- Ag2CuPd9 (P4/mmm): r2SCAN plasma frequency 5.78 eV, rms Fermi velocity 4.26 ×10⁵ m/s, resistivity times mean free path 7.99 ×10⁻¹⁶ Ω m², lowest plasma frequency 5.61 eV, highest plasma frequency 5.86 eV, resistivity times mean free path along best axis 7.89 ×10⁻¹⁶ Ω m²
- C14H10Br2Cu2N4 (C2/c): r2SCAN+rVV10 formation energy -0.01 eV per atom
- KEu(SO4)2·H2O (P21/c): r2SCAN shear modulus 16.0 GPa, Young's modulus 41.0 GPa, Poisson ratio 0.28, density 3.49 g/cm³, hydrostatic bulk modulus 24.8 GPa, universal anisotropy index 3.3
- In5Zn2Y4 (P2/m): r2SCAN plasma frequency 3.74 eV, rms Fermi velocity 4.60 ×10⁵ m/s, resistivity times mean free path 17.2 ×10⁻¹⁶ Ω m², lowest plasma frequency 2.72 eV, highest plasma frequency 4.81 eV, resistivity times mean free path along best axis 10.8 ×10⁻¹⁶ Ω m²
- C15H7BBr4F2N2 (C2/c): r2SCAN+rVV10 nearest neighbours (C–H) 1.08 Å, nearest neighbours (C–N) 1.34 Å, nearest neighbours (B–F) 1.38 Å, nearest neighbours (C–C) 1.39 Å, nearest neighbours (C–Br) 1.85 Å
- SnAlGa2 (R-3m): r2SCAN permittivity at 633 nm (ε1) -40, permittivity at 633 nm (ε2) 26
- Pa2PbSe6 (P-31m): r2SCAN + spin-orbit coupling valence spin splitting 0.00 meV, valence spin splitting coefficient α 0.00 eV Å, conduction spin splitting 0.00 meV, conduction spin splitting coefficient α 0.00 eV Å
- CaCu3P2 (C2/m): r2SCAN mean Bader basin volume (Ca) 12.9 Å³, mean Bader basin volume (Cu) 12.4 Å³, mean Bader basin volume (P) 20.0 Å³
- Bi2RhZr3Hf3 (P-62m): r2SCAN mean Bader charge (Hf) 0.99 e, mean Bader charge (Zr) 1.00 e, mean Bader charge (Rh) -2.61 e, mean Bader charge (Bi) -1.69 e
- HoKSiS4 (P21): r2SCAN formation energy -1.65 eV per atom
- CsGd(SeO4)2 (P-3): r2SCAN magnetisation 0.35 T
- CeRhZn (Pnma): r2SCAN volume 19.4 Å³ per atom
- IrPd7Pt4 (P-3m1): r2SCAN magnetic moment 0.16 μB per atom
- potassium dihydrogen phosphate (KH2PO4) (Fdd2): r2SCAN gap slope with pressure 153 meV/GPa, computed gap slope with log volume -4.40 eV, computed least direct gap slope with log volume -4.54 eV, hydrostatic bulk modulus 28.8 GPa; vs measured: KH2PO4 (tetragonal, I-42d): bulk modulus 27 GPa (298 K, Reuss value from single-crystal elastic constants)
- WMgLa2O6 (P-1): r2SCAN+U mean Bader charge (La) 2.13 e, mean Bader charge (Mg) 1.76 e, mean Bader charge (W) 2.43 e, mean Bader charge (O) -1.41 e
- FeZr4N2 (Cmcm): r2SCAN formation energy -1.16 eV per atom
- TiTaW6 (P4/mmm): r2SCAN interband ε2 (0.5 eV) 63, interband ε2 (0.75 eV) 35, interband ε2 (1 eV) 20, interband ε2 (1.25 eV) 25, interband ε2 (1.5 eV) 29, interband ε2 (2 eV) 21
- Al2GaRh5 (Pbam): r2SCAN nearest neighbours (Rh–Ga) 2.45 Å, nearest neighbours (Rh–Al) 2.52 Å
- Sn2SrCs2Se4 (C2/m): r2SCAN+rVV10 distance to the next valence band 1.00 eV
- MgAgGa (Pmma): r2SCAN interband ε2 (3 eV) 8.6, interband ε2 (5 eV) 2.4
- Ga5Ir2Sr (Immm): r2SCAN field gradient Vzz (Sr) 6.63 ×10²¹ V/m², field gradient's asymmetry (Sr) 0.12, quadrupole coupling size (Sr) 48.9 MHz, highest NQR line (Sr) 8.14 MHz
- C4H12FNO4Os (Aem2): r2SCAN+rVV10 cohesive energy with spin-orbit coupling 4.16 eV/atom
- Ti6BSe2 (P-62m): r2SCAN reflectance (450 nm) 48 %, reflectance (550 nm) 58 %, reflectance (633 nm) 58 %, reflectance (650 nm) 58 %
- Ba3MnSb2O6 (P-3m1): r2SCAN+U shear modulus 47.1 GPa, Young's modulus 117 GPa, Poisson ratio 0.25, density 6.35 g/cm³, hydrostatic bulk modulus 76.9 GPa, universal anisotropy index 0.50